{"compound": "ReO3-type O3W", "system": "[001]–[110] shear strain: +4.5%", "method": "HSE06", "computed band-gap energy [eV]": 1.7, "experiment": "unstrained O3W (monoclinic): band gap = 2.6 eV (approximate value)"}
{"compound": "cubic Ce3CrN", "space_group": "Pm-3m", "method": "MACE-MPA-0 (machine-learned potential)", "longitudinal wave speed c_L in a polycrystal [km/s]": 3.941, "polycrystalline transverse sound velocity [km/s]": 2.131, "θ_D^el [K]": 248.1}
{"compound": "trigonal Pt3S4Se2", "space_group": "P3m1", "method": "r2SCAN+rVV10", "formation energy from the elements [eV per atom]": -0.5}
{"compound": "orthorhombic CaCdMg2O4", "space_group": "Cmmm", "system": "(001) in-plane biaxial strain of -1.5%", "method": "PBEsol", "lowest Γ-point phonon frequency excluding acoustic modes (imaginary reported as negative) [cm⁻¹]": 136.0, "relative permittivity ε_r (electronic contribution, averaged over directions)": 4.084, "static refractive index n(0) averaged over directions": 2.021}
{"compound": "L21 AlNbRu2", "system": "(001) in-plane biaxial strain of +0.5%", "method": "rev-vdW-DF2", "DOS within ~0.2 eV of E_F [states/eV per atom]": 0.073, "energy relative to the unstrained structure [meV per atom]": 1.016, "mean in-plane stress (negative in compression) [GPa]": 2.236}
{"compound": "La2GaNiO6", "space_group": "R-3", "method": "HSE06", "remark": "doubtful: the run may have ended in a false, metastable or unconverged electronic or spin state", "computed band-gap energy [eV]": 0.0}
{"compound": "triclinic BaCu2S3SeSn", "space_group": "P1", "method": "PET-MAD-S 1.6 (machine-learned potential)", "bulk elastic modulus [GPa]": 38}
{"compound": "Hf2TiS4Se2", "space_group": "P3m1", "method": "r2SCAN+D3(BJ)", "formation energy from the elements [eV per atom]": -1.7}
{"compound": "cubic NSr3Zn", "space_group": "Pm-3m", "method": "HSE06", "DOS within ~0.2 eV of E_F [states/eV per atom]": 0.579}
{"compound": "orthorhombic Ir2Mg4Sc3Y", "space_group": "Amm2", "system": "(010) in-plane biaxial strain of -2.25%", "method": "r2SCAN", "lowest Γ-point phonon frequency excluding acoustic modes (imaginary reported as negative) [cm⁻¹]": 88.43}
{"compound": "B2 AuMg", "system": "(001) in-plane biaxial strain of +2.25%", "method": "MACE-MPA-0 (machine-learned potential)", "energy relative to the unstrained structure [meV per atom]": 3.543, "mean in-plane stress (negative in compression) [GPa]": 1.402}
{"compound": "CsLi2Cl3", "space_group": "Immm", "method": "AFQMC", "atomization energy per atom [eV per atom]": 3.553}